Simulation summary

## TiF* dissociation to Ti* + F* at the N/Ti-terminated TiN(100) surface
harmonic transition-state theory on r²SCAN+rVV10//rev-vdW-DF2 results
remark: the same calculation in rev-vdW-DF2 missed its lab check on barriers
log10 of the forward rate constant in s⁻¹ (200 °C): -0.8
log10 of the forward rate constant in s⁻¹ (300 °C): 1.5
log10 of the forward rate constant in s⁻¹ (400 °C): 3.1
log10 of the backward rate constant in s⁻¹ (300 °C, per site at unit coverages): 11.6

## rutile tin dioxide [P42/mnm, No. 136], aluminum at the tin position
DD-RSH-CAM results
remark: the carriers may be the host's own; a charge may not be stable; a further charge may be stable; this method missed its lab check
highest stable charge: 2 e

## free-standing 2H-phase MoTe2 monolayer with one Te atom replaced by N2
r²SCAN+rVV10 + spin-orbit coupling results
remark: such values missed their lab check
transition level above valence band (+2/+1): -0.41 eV
transition level below conduction band (+2/+1): 1.45 eV
transition level relative to the vacuum level (+2/+1): -5.36 eV
transition level above valence band (+1/0): 0.17 eV
transition level below conduction band (+1/0): 0.87 eV
transition level relative to the vacuum level (+1/0): -4.78 eV

## gas-phase dipolar dissociation CF3CH2OCF2CHF2 + e⁻ → CHF2CF2O⁻ + CF3CH2⁺ (rearranged) + e⁻, parent molecule: 1,1,2,2-tetrafluoroethyl 2,2,2-trifluoroethyl ether
ωB97M-V//ωB97X-D3(BJ) results
remark: not checked against measurements
thermochemical threshold energy at 0 K: 8.54 eV

## Cl⁻ + NiCl(PH3)⁺ ion-pair channel of gas-phase NiCl2(PH3) under electron impact
ωB97M-V//ωB97X-D3(BJ) results
remark: not checked against measurements
thermochemical threshold energy at 0 K: 7.61 eV

## aluminum substituting for silicon at the B20 CoSi(001)–O-terminated α-quartz SiO2(0001) coincidence interface, interfacial solute density of one atom per 1.54 nm², 8:7 surface cells in coincidence at 0°, SiO2 side strained by 2.9% and 1.8%
r2SCAN results
remark: not checked against measurements; an idealized interface, with no sites tried inside the SiO2; the partner has distorted; the host has moments that may be an artifact; the interface was relaxed in a higher electronic state; the conductor would break within itself first; the fracture surfaces are metastable; the bare oxygen-rich face may have a lower form
free-surface segregation energy from a substitutional site in bulk CoSi (negative if bound) (solute on the CoSi fracture surface): -0.46 eV

## germanium (Ge) [Fd-3m, No. 227], slip by 1/6[11-2] on the (111) plane, glide-set plane, compressed 3% along the slip-plane normal, with the work term of that constant normal stress included in the energy
r2SCAN results
remark: not checked against measurements
unstable stacking fault energy (relaxed only along the normal): 1816 mJ/m²
fraction of the slip at the energy's maximum (relaxed only along the normal): 0.5
greatest restoring stress (relaxed only along the normal): 25.30 GPa
fault energy after the whole slip (relaxed only along the normal): 102 mJ/m²

## Ga/Nb-codoped Hf0.5Zr0.5O2 in the antipolar Pbca phase, 12.5 cation% Ga and 12.5 cation% Nb, no applied stress, one SQS realization with cell contents Hf12Zr12Ga4Nb4O64
HSE06 on r²SCAN+rVV10 geometries results
remark: not checked against measurements
calculated band gap (counting any defect levels): 4.5 eV